First-principles data

## WGeSi (space group Cmcm, #63), (001) surface, d_slab = 9.2 Å
r²SCAN results
remark: doubtful: it includes the strain energy of another functional's geometry
γ_surf: 2.06 J/m2

## Ta2O5 (space group Cmmm, #65), (010) surface, d_slab = 19.5 Å
SCAN results
remark: doubtful: it includes the strain energy of another functional's geometry
γ_surf: 0.81 J/m2